Ge5Si3C6 (Cm), -2% biaxial strain in the (001) plane
functional: PBEsol
remark: doubtful: two programs disagree under PBEsol
strain energy: 10.32 meV per atom